{"compound": "ordered Sn₀.₅Si₀.₅PO₄", "space_group": "C2/m", "method": "HSE", "computed minimum direct energy gap [eV]": 5.66, "computed band gap with SOC [eV]": 5.50, "computed E_g^dir (with SOC) [eV]": 5.60}
{"compound": "CsBaNbSe4", "space_group": "P21/m", "method": "r2SCAN+rVV10", "cell volume per atom [Å³/atom]": 34.8}